DFT results

* ordered Ga0.25Al0.75As(100) slab in No. 215, Al (out of GaAl) termination above 2 As, from the bulk band edges: HSE06 electron affinity (EA) 3.7 eV
* MgMoTeO6 in No. 18, chromium-on-magnesium substitution (Cr_{Mg}): r2SCAN+rVV10 with HSE06 band edges (remark: further charges may be stable) number of unpaired electrons per defect of charge +3 1, number of unpaired electrons per defect of charge +1 3, number of unpaired electrons per defect of charge 0 4
* BaInGa intermetallic in No. 12: r²SCAN mean atomic volume 29 Å³/atom
* α-quartz SiO2 in No. 154, magnesium–vacancy defect pair (Mg_{Si}–V_{O}): r²SCAN (remark: the host may rearrange around Mg_Si–v_O(+2); a lower state of Mg_Si–v_O(+2) may be missing; Mg_Si–v_O(+2) may not be converged) ε(2+/1+) − Ev -0.36 eV
* TiS3 in P21/m, Ti vacancy, in the growth that favours it most: r2SCAN+rVV10 with HSE06 band edges formation energy (charge -1, Fermi level at VBM) 3.08 eV, formation energy (charge -2, Fermi level at VBM) 3.80 eV
* diamond cubic Si in No. 227, hydrogen–nitrogen defect pair (H_{i}–N_{i}): HSE06 pairing energy (Fermi energy at the valence band edge, isolated defects minus complex) 1.38 eV, pairing energy (Fermi energy at mid-gap, isolated defects minus complex) 2.45 eV, pairing energy (Fermi energy at the conduction band edge, isolated defects minus complex) 2.05 eV, pairing energy (neutral pair from neutral constituents, isolated defects minus complex) 2.83 eV
* AlVMoO7 in Pnma, (010) surface, ending in 2 O over AlVMoO3, from the bulk band edges: HSE06 electron affinity (EA) 5.8 eV
* copper phosphide CuP2 in No. 14, (001) facet, CuP termination above P, from the bulk band edges: HSE06 electron affinity (EA) 3.9 eV
* copper palladium fluoride Cu2PdF8 in No. 12: HSE06 calculated single-layer band gap 3.42 eV
* titanium platinum bismuth antimonide Ti3Pt4Bi2Sb2 in No. 121, (001) facet, half a layer of TiBi2 termination above 2 Pt, from the bulk band edges: HSE06 E_vac − E_VBM 4.4 eV
* SrPd intermetallic in No. 63, (010) facet, Sr termination above Pd: r²SCAN direction-averaged surface stress (tensile positive) 0.9 N/m
* iron oxide Fe10O11 in No. 2, (001) facet, O termination above Fe, O, Fe, O, Fe and O, from the bulk band edges: r2SCAN+U electron affinity (EA) 3.2 eV